Computed values

SCAN run on W2Re2S3Se5 (space group P3m1) finished: calculated VBM–CBM gap = 0.00 eV